{"formula": "a free-standing (001) film of 3 cation layers cut from polar orthorhombic (Pca21) ZrO2", "case": "polar axis c, with 1 × (OH⁻ added on the positive face and H⁺ added on the negative face) per 27 Å² cell", "xc": "HSE06 on r²SCAN+rVV10 geometries", "remark": "not checked against measurements; sensitive to the arrangement of H; the k-mesh can miss a band edge", "ionization potential of the positively poled surface [eV]": 6.91, "E_vac − E_VBM at the negative polar surface [eV]": 7.18, "E_vac − E_CBM at the positive polar face [eV]": 2.26, "electron affinity E_vac − EC on the side with negative bound polarization charge [eV]": 2.53, "theoretical band gap (counting any surface states) [eV]": 4.66}
{"formula": "m-Hf₀.₅Zr₀.₅O₂ (1̄11) slab in vacuum (P21/c, 3 cation layers)", "case": "44 Å² in-plane cell with alternate Hf and Zr layers, 4 O replaced by 4 × 2 F at each of the two surfaces", "xc": "HSE06 on r²SCAN+rVV10 geometries", "remark": "this method missed its lab check; the k-mesh can miss a band edge", "mean bulk-based ionization potential (IP) of the top and bottom surfaces [eV]": 10.65}
{"formula": "substrate-free HfO₂ film with a thickness of 6 cation layers, cut parallel to the (001) plane of the polar Pca21 crystal", "case": "polarization along c, per 26 Å² cell: 3 H₂O on each side, 1 H⁺ removed from the positive side and added to the negative side", "xc": "HSE06 on r²SCAN+rVV10 geometries", "remark": "this method missed its lab check; some molecules are loosely bound and turn easily; sensitive to the arrangement of H; the k-mesh can miss a band edge", "bulk-referenced ionization potential of the positively polarized surface [eV]": 7.20, "E_vac − E_VBM(bulk) at the negative polar surface [eV]": 5.96}